Computed values

| Compound | Symmetry | System | Method | Calculated E_gap [eV] |
|---|---|---|---|---|
| orthorhombic NiGe | Pnma | (100) surface, 10.6 Å film | DFT-LDA | 0.0 |